Simulation summary

r2SCAN with HSE06 band edges predicts that potassium on the barium site in monoclinic Ba2Mg3F10 (space group #12) (Wyck. 4i, x/a = 0.11, y/b = 0, z/c = 0.72) (remark: further charges may be stable) has an emission linewidth at 300 K for electron capture by the 0 charge state of 1.03 eV. r2SCAN meta-GGA gives hexagonal La3NiIr2Zn3(10-10) surface (space group #189) (Zn termination above LaNiZn) a workfunction of 3.54 eV.